First-principles data

| Formula | Symmetry | System | Method | Remark | Result | measured |
|---|---|---|---|---|---|---|
| HCOOH* → HCOO* + H* on EtCp-precovered Ir(111) (1.2 EtCp/nm²) | - | slab area 1.61 × 10⁻¹⁴ cm² per cell | harmonic transition-state theory on RPBE//rev-vdW-DF2 | the reactant is unbound in this method, so this means little | log10 of the forward rate coefficient in s⁻¹ at 200 °C 12.1; log10 of the forward rate coefficient in s⁻¹ at 300 °C 12.3; log10 of the forward rate coefficient in s⁻¹ at 400 °C 12.4 | - |
| wz-Zn0.67Mg0.33O with In and compensating vacancies on 4.17% and 2.08% of the cation lattice sites, respectively | - | zero stress, one Zn29Mg16In2O48 special quasirandom structure (SQS) | r²SCAN+rVV10 | not checked against measurements | open-circuit longitudinal sound velocity along the c axis 6.39 km/s | - |
| [La(C3H2O4)(OH)(H2O)6] (solvent: water) | - | dodecahedral, singlet, ligand bound by 1 carboxyl O; ligand, in any protonation state: malonate | ωB97M-V/SMD//B3LYP-D4 with 12 explicit outer waters | - | total intrinsic atomic orbital (IAO) charge on the outer waters -0.12 e | - |
| Co(Me-amd)2 adsorbed on Si-terminated CoSi2(111) precovered with 2.7 N(CH3)2 per nm² | - | 1.49 nm² cell, Me-amd: N,N'-dimethylacetamidinate | rev-vdW-DF2 | an adsorbed state may be short-lived | shortest Co–Si bond length between adsorbate and surface 2.20 angstrom; shortest bond from adsorbate Co to surface Co 2.59 angstrom; shortest N–Co bond length between adsorbate and surface 2.04 angstrom; shortest N–Si bond length between adsorbate and surface 1.87 angstrom; d_max(C-N) within the adsorbate 1.47 angstrom; maximum C-C bond length within the adsorbate 1.51 angstrom | - |
| [PdI(H2O)3]⁺(aq) | - | square-planar coordination, spin singlet | B3LYP-D4/C-PCM with 12 explicit outer waters | - | average palladium–iodine bond length 2.623 angstrom; average Pd–OH₂ bond length 2.069 angstrom; number of H-bonds donated to outer-shell waters 6; number of hydrogen bonds donated to the solute by outer-shell water molecules 4 | - |
| zinc-blende ZnS | F-43m, No. 216 | Sc_Zn, spin magnetic moments of 0 and 1 μB in charge states +1 and 0, respectively | DD-r²SCAN | - | E(0/1+) - E_VBM 3.25 eV; donor ionization energy (0/1+) 0.68 eV | ZnS (phase not stated): defect level below the conduction band = 0.35 eV (for Sc, donor, Zn site), defect level below the conduction band = 0.35 eV (for Sc, donor, on Zn site) |
| amorphous HfSiO4 network | - | reaction Hf-O + H2S → Hf-SH + H-O of one molecule with one Hf-O bond, transition state at one 2.09 Å bond chosen for its low TS energy, attacked Hf coordinated by 6 O, leaving O by 3 Hf at 97° and 151° to that bond | r²SCAN+rVV10 | a learned potential made the glass; other bonds change too; the attacked bond doesn't fully break | net Bader charge of the hafnium atom under attack 2.56 e; Bader effective charge of the departing O atom -1.29 e; Bader charge of the sulfur from the molecule -0.45 e; q_Bader(transferred H) 0.40 e | - |
| α-Al2O3 | R-3c | Y on Al's site next to a vacancy of O, net spin 1 μB at charge +1 and 0 μB at charge 0 | HSE06 + one-dimensional multiphonon theory | other routes probably dominate; such values missed their lab check badly, and real capture can be far faster | electron trapping cross-section at 300 K, direct multiphonon mechanism, trap charge +1 before capture 1.3e-20 cm²; electron trapping cross-section at 150 K, direct multiphonon mechanism, trap charge +1 before capture 8.1e-21 cm²; electron trapping cross-section at 450 K, direct multiphonon mechanism, trap charge +1 before capture 4.9e-20 cm²; electron capture coefficient Cn at 300 K by direct multiphonon capture, initial charge state +1 2.4e-13 cm³/s; apparent activation energy for thermally activated electron capture, from σn(T) near 300 K, capture at charge +1 0.06 eV | - |
| HN(CH3)2* → N(CH3)2* + H* on Al/Cu-terminated θ-CuAl2(101) | - | - | harmonic transition-state theory on RPBE//rev-vdW-DF2 | - | log10 of the forward rate coefficient in s⁻¹ at 200 °C 3.4; log10 of the forward rate coefficient in s⁻¹ at 300 °C 5.1; log10 of the forward rate coefficient in s⁻¹ at 400 °C 6.4; log10 of the backward rate constant in site⁻¹ s⁻¹ at 300 °C and unit coverages 4.0; log10 of the reaction probability per gas-surface collision at 300 °C -8.2 | - |
| borophosphosilicate glass (BPSG) with 3 B and 2 P atoms per 14 Si atoms (Si28B6P4O75 cell) | - | reaction P=O + HCl → P(Cl)-OH of one molecule with one P=O bond, at one 1.45 Å bond picked for a low transition state, with the attacked P bonded to 4 O, and the double bond's O to 1 P, with the molecule beside it, before it reacts | r²SCAN+rVV10 | the glass is a bond-switching model | net Bader charge of the phosphorus atom under attack 3.80 e; q_Bader(double-bond O) -1.45 e; Bader charge of the chlorine from the molecule -0.47 e; q_Bader(transferred H) 0.43 e | - |
| O vacancy with added 2 H near the interface of SiO2 on relaxed Si0.25Ge0.75(001) | - | in the amorphous SiO2, 0.0 Å away from interface 1 | DFT (r2SCAN) | one site in one model; not checked against measurements | defect passivation energy with a reservoir of H2 molecules and a mid-gap Fermi level in Si0.25Ge0.75 (negative for an exothermic reaction) -0.02 eV | - |
| amorphous 3:2:1 indium-gallium-zinc oxide | - | Ga atom (bonded to 4 O at 1.84 to 1.96 Å), non-defective cell, melt-quench realization 6 | LAK on r²SCAN geometries | such values missed their lab check; a learned potential made the glass | NQCC C_Q for Ga-71 -21.1 MHz | - |
| bare Ni(111) | - | ordered monolayer of the carboxylic acid C12H24O3 (R-COOH → RCOO* + ½ H2, R = 11-hydroxyundecyl), 5.5 molecules per nm², 2 per cell | optB88-vdW on rev-vdW-DF2 geometries | not checked against measurements; noisy by about 0.05 eV | substrate work function before coating 5.39 eV | - |
| hydroxylated monoclinic HfO2 (001) facet with 7.6 μ-OH groups per nm² | - | C atom (in C11H24N3Zr; bonded to H, 2 C and Zr) of reacted ZrCp(NMe2)3 (turned into C11H24N3Zr (with H from the slab, on Hf and O)), at a coverage of 0.95/nm² | PBEsol ΔSCF on r²SCAN+rVV10 geometries | not checked against measurements; other products may be lower | C 1s XPS binding-energy shift vs. the C with H, 2 C and Zr neighbors in gas-phase CpZr(NMe2)3 -1.27 eV | - |
| polar orthorhombic (Pca21) HfO2 with Er on 6.25% of the cation sites and compensating vacancies on 1.56% of the O sites | - | clamped to the polar phase's (111) plane at +2% biaxial strain, in its own lowest orientation, one quasi-random Hf30Er2O63 cell | r²SCAN+rVV10 | - | mean qB(Er) 2.21 e; mean qB(Hf) 2.73 e; mean qB(O) -1.37 e | - |
| otherwise clean 1 ML Ge/Si(001)-(2×1) | - | reaction PHC(CH3)3* → PH* + H* + CH2C(CH3)2(g) (β-hydride elimination; the group's β H atom goes to a surface Ge atom that is two bonds from its site) at the two atoms of one dimer (Ge-PHC(CH3)3 and Ge-H), slab model with a 2.36 nm² lateral cell | HSE06-D3(BJ)//r²SCAN+rVV10 | not checked against measurements | reaction energy with products at infinite separation 1.76 eV; energy change of reaction up to the adsorbed products 1.21 eV; E_des (product) 0.55 eV | - |
| dimolybdenum carbide | Pbcn, No. 60 | dissolved Zn, Δμi ≤ 0 and vacancy E_f ≥ 0 as the only bounds on the rich limits, no limits from other compounds | PBEsol on r²SCAN geometries | not checked against measurements | Q_int (equilibrium, Mo-rich, from the most stable site) 4.17 eV; Q_int (equilibrium, C-rich, from the most stable site) 4.48 eV | - |
| a free-standing (101) film of 8 cation layers cut from polar orthorhombic (Pca21) Hf0.5Zr0.5O2 | - | polar axis c, Hf and Zr in alternate planes, with 3 × (O added as a peroxide) on each face per 37 Å² cell | LDA on r²SCAN+rVV10 geometries | not checked against measurements; includes the effect of the field from its faces' net charge | surface excess energy per unit area relative to the parent crystal and gaseous O2 at 0 K, averaged over both sides 1.939 J m⁻²; excess energy over the bulk monoclinic (P21/c) polymorph and free O2 molecules at 0 K 600.1 meV per cation | - |
| the aqueous oxidation of the Si-C bond of Si(OH)F2-CH2SiH3 (a cluster model of SiC or SiCO) by H2O2 with F⁻ | - | 3 further explicit waters, etchant at 1 mol/L, its parts already together, multistep oxidation | ωB97M-V/SMD//B3LYP-D4 | this method missed its lab check; the change with temperature is unreliable; probably too high, as this functional overestimates saddles with a long O-O bond | Gibbs free energy barrier at 80 °C (largest rise from the reactants or any preceding minimum) 130.9 kJ/mol; log10 of the Eyring rate constant per bond (s⁻¹) at 80 °C and 1 M preassociated etchant -6.5 | - |
| wurtzite AlN | P63mc | B on Al's site next to interstitial N, charge +3, Cs symmetry, local vibrational mode: the 3rd highest of 5, shared by the defect's N and B | RPBE at r²SCAN's lattice | the structure may be metastable in r2SCAN | harmonic vibrational wavenumber 1169 cm-1 | - |
| gaseous InCl2(iPr-amd) | - | name: dichloro(N,N'-diisopropylacetamidinato)indium | binary-encounter-Bethe (BEB) theory on G0W0 levels//ωB97X-D3(BJ) | not checked against measurements | total electron-impact ionization cross section at 10 eV 0.209 Å²; total electron-impact ionization cross section at 12 eV 1.22 Å²; total electron-impact ionization cross section at 15 eV 5.07 Å²; total electron-impact ionization cross section at 20 eV 13.3 Å²; total electron-impact ionization cross section at 30 eV 25.1 Å²; total electron-impact ionization cross section at 50 eV 35.0 Å² | - |
| amorphous In-Ga-Zn oxide (In:Ga:Zn = 2:1:1) | - | O atom (bonded to 1 Ga and 2 Zn; 3.41 Å from the defect) at interstitial H (charge +1; as a hydroxyl; nearest metals Zn at 2.6 Å, In at 2.7 Å, In at 3.0 Å, In at 3.0 Å and In at 3.0 Å) | HSE06 on r²SCAN geometries | such values missed their lab check; a learned potential made the glass; includes a lasting rearrangement of the glass | ¹⁷O C_Q 5.40 MHz | - |
| gaseous TeMe(CF3) | - | name: methyl(trifluoromethyl)tellurium | binary-encounter-Bethe (BEB) theory on G0W0 levels//ωB97X-D3(BJ) | this method missed its lab check | maximum of the total ionization cross section σ_ion(E) for electron collisions 12.7 Å² | - |
| RhF6* → RhF5* + F* on Rh(111) already carrying 11.9 × 10¹⁴ Al adatoms/cm² | - | slab area 1.01 × 10⁻¹⁴ cm² per cell | harmonic transition-state theory on rev-vdW-DF2 | this method missed its lab check on clean surfaces' barriers; the search may have missed a lower arrangement of the layer; may be too fast, as any rise to the separated fragments isn't counted; further bonds break past the saddle | log10 of the reaction probability per gas-surface collision at 300 °C 0.0 | - |
| reaction Al(CH3CH(CH2)CH3)2(Cp)* → Al(CH3CH(CH2)CH3)(Cp)* + CH3CH(CH2)CH3* on Al-terminated Ni2Al3(10-11) | - | - | rev-vdW-DF2 | - | Al-C separation at the saddle point for the dissociating bond 2.71 angstrom; imaginary frequency of the transition state (magnitude, rigid slab) 76 cm-1; net QTAIM charge on the adsorbate in the transition state -1.98 e; change in forward activation energy on including zero-point energy 0.01 eV | - |
| the intermediate in the aqueous cleavage of the Si-Cl bond of Si(SiH3)3-Cl (a cluster model of silicon after a halogen's etch) by acid hydrolysis with H3O⁺ | - | 4 further explicit waters, etchant at 1 mol/L, associative path; at this point: adduct | ωB97M-V/SMD//B3LYP-D4 | - | Si–Cl(leaving group) Wiberg bond index 0.44; IAO atomic charge at the Si centre 0.30 e; IAO atomic charge on the departing Cl atom -0.59 e; Wiberg bond index (WBI) for the new Si-O bond 0.34 | - |
| c-indium oxide | - | Al_In–Mo_In, charge +1, spin 1, on the In site with 6 O at a mean 2.18 Å and the In site with 6 O at a mean 2.19 Å, about C1 symmetry, nucleus: In with 6 O at 2.13 to 2.28 Å, 3.31 Å from the atom with the most spin | r²SCAN on HSE06 geometries | the isotropic part lacks core polarization | ¹¹⁵In isotropic hyperfine constant 113 MHz; axial hyperfine parameter b for indium-115 (with A∥ = a + 2b) 1.04 MHz | - |
| gaseous Ni(OH)(hfac) | - | name: (hexafluoroacetylacetonato)(hydroxo)nickel | ωB97M-V//ωB97X-D3(BJ) | not checked against measurements | E(neutral) − E(anion) with both at the neutral equilibrium geometry 1.73 eV; EA (adiabatic) 2.07 eV; first VDE of the corresponding monoanion 2.36 eV | - |
| gaseous thd | - | name: the neutral radical of the 2,2,6,6-tetramethyl-3,5-heptanedionato ligand | G0W0@ωB97X-D3(BJ)//ωB97X-D3(BJ) | not checked against measurements | binding energy of occupied level 19, counted from the highest, with levels of like energy grouped 15.6 eV; binding energy of occupied level 20, counted from the highest, with levels of like energy grouped 16.3 eV; binding energy of occupied level 21, counted from the highest, with levels of like energy grouped 16.7 eV; binding energy of occupied level 22, counted from the highest, with levels of like energy grouped 17.1 eV; binding energy of occupied level 23, counted from the highest, with levels of like energy grouped 18.1 eV; binding energy of occupied level 24, counted from the highest, with levels of like energy grouped 19.8 eV | - |
| beta-silicon nitride | - | B_Si–C_N, at the N site with 3 Si neighbors (average distance 1.73 Å), spin moment 0 μB in the 0 charge state and 1 μB in the -1 charge state | DFT (r2SCAN) | such energies were too low in their lab check | Eem for electron capture at q = 0 (vertical, if radiative) 1.13 eV; E_opt (vertical), electron photoionization to the conduction band from charge -1 4.67 eV; vertical luminescence energy for valence-band hole capture, initial defect charge -1 0.32 eV; vertical valence-band-to-defect transition energy, initial charge 0 3.86 eV | - |
| a single Zn adatom on Ge(100)-(2×1), with one H on each dimer atom | - | - | r²SCAN+rVV10 | this method missed its lab check on metal adatoms | adatom binding energy relative to the free atom (negative = bound) -0.300 eV | - |
| tungsten | Im-3m, No. 229 | ordered alloy with Cr on 1 of 16 W sites, neutral W15Cr supercell, space group Pm-3m, uniaxial tension along [100], transverse stresses relaxed | DFT (r2SCAN) | run without spin, though a magnetic state lies lower at the highest stress | ε_trans (⊥ load, ⊥ [010]) at ε_axial = +15% -4.4 %; ε_trans (⊥ load, ⊥ [010]) at ε_axial = +17.5% -5.3 %; ε_trans (⊥ load, ⊥ [010]) at ε_axial = +20% -6.4 % | - |